DFT results

formula  case  theory  shortest bond from adsorbate N to surface Pd [Å]
NH₂ adsorbate on the clean (111) surface of palladium  molecular adsorption, coverage 0.95 nm⁻²  rev-vdW-DF2  2.05